Calculated properties

Ag2HgGeF8 in P2/m; r²SCAN; mean Bader basin volume V_Bader of Ag 20.0 Å³; mean Bader basin volume V_Bader of Hg 22.1 Å³; mean Bader basin volume V_Bader of Ge 5.5 Å³; mean Bader basin volume V_Bader of F 14.5 Å³